DFT results

compound	case	method	remark	result
crystalline ScTiN2 on an a-HfO2 substrate, with 4.5 interfacial O atoms per nm²	-	DFT (r2SCAN)	a learned potential made the glass	vacuum work function of the electrode cleaved from the insulator 5.713 eV
Cu2HgSiS4(010)/PbS(111) heterointerface	-	r2SCAN+rVV10 with HSE06 band edges	-	valence band lineup (Cu2HgSiS4 measured from PbS) -1.58 eV
HfSiO4(100)/AgInSe2(101) heterointerface	-	r2SCAN+rVV10 with HSE06 band edges	-	valence band lineup (HfSiO4 measured from AgInSe2) -3.17 eV; conduction band lineup (HfSiO4 measured from AgInSe2) 3.24 eV
TaAl3/Si(001) interface	-	r2SCAN with HSE06 band edges	this method failed its lab check	n-type Schottky barrier height 0.35 eV; p-type Schottky barrier height 0.77 eV
Pt2Si/Si(001) interface, with Bi segregation	-	r2SCAN with HSE06 band edges	this method failed its lab check	n-type Schottky barrier height 0.52 eV; p-type Schottky barrier height 0.60 eV
I-42d AgInSe2(103) on I-42d AgAlSe2(103)	-	r2SCAN+rVV10	not checked against measurements	valence band lineup (AgInSe2 measured from AgAlSe2) 0.29 eV; conduction band lineup (AgInSe2 measured from AgAlSe2) -1.14 eV
TlSe(110) on a Si(100) substrate	-	r2SCAN+rVV10	-	ideal work of separation 1.18 J/m²; smallest cross-interface atomic separation 2.27 angstrom; interface dipole -0.51 eV
AcH2(110)/Zn2SnO4(010) [spinel (110)] interface	-	r2SCAN+rVV10 with HSE06 band edges	this method failed a lab check: a barrier's change between two metals on one substrate	n-type Schottky barrier height 0.63 eV; p-type Schottky barrier height 2.19 eV
ErS/Ga2AsSb(001) interface	-	DFT (r2SCAN)	-	γ_int -0.11 J/m²
CdP2(100) on a Cu3TaTe4(100) substrate	-	r2SCAN+rVV10	-	ideal work of separation 0.67 J/m²; smallest cross-interface atomic separation 2.21 angstrom; interface dipole 0.36 eV
fluorine substituting for oxygen at the Au(001)/β-Ga2O3(100) interface	2.83×10¹⁴ cm⁻²	DFT (r2SCAN)	a lone dopant may differ; an idealized interface; this method failed its lab check on Si and Ge	E_bulk − E_interface for a substitutional dopant on the O site of β-Ga2O3, with E_interface taken at the main interface site 0.96 eV; relative energy of the substitutional impurity on the O site in the sixth atomic layer of β-Ga2O3, referenced to the main interface site 0.88 eV; E(O site, 5th atomic layer of β-Ga2O3) − E(main interface site) 0.68 eV; energy relative to the main interface site (in place of O, in the third atomic layer of β-Ga2O3) 0.33 eV; substitutional site energy on the O site in the first atomic layer of β-Ga2O3, relative to the main interface site 0.00 eV
NbS2/single-layer HfS2	-	r2SCAN+rVV10 with HSE06 band edges	this method failed a lab check: a barrier's change between two contacts, against spectra	n-type Schottky barrier height 1.284 eV; p-type Schottky barrier height 0.769 eV
LaSb(100) on a Te(10-10) substrate	-	r2SCAN+rVV10	-	smallest cross-interface atomic separation 2.79 angstrom; interface dipole -0.96 eV
Pnma Ni2Si(101) on R-3m Sb(0001)	-	r2SCAN+rVV10	-	ideal work of separation 1.53 J/m²; smallest cross-interface atomic separation 2.45 angstrom; work function difference (Ni2Si minus Sb) 0.73 eV
Pnma YF3(010) on I-42m Cu2ZnGeS4(110)	-	r2SCAN+rVV10	-	ideal work of separation 0.20 J/m²; smallest cross-interface atomic separation 2.17 angstrom; interface dipole -0.19 eV
crystalline TaAlN2 on an a-HfO2 substrate	-	DFT (r2SCAN)	a learned potential made the glass	vacuum work function of the electrode cleaved from the insulator 3.682 eV; ideal work of separation with unrelaxed surfaces 3.387 J/m²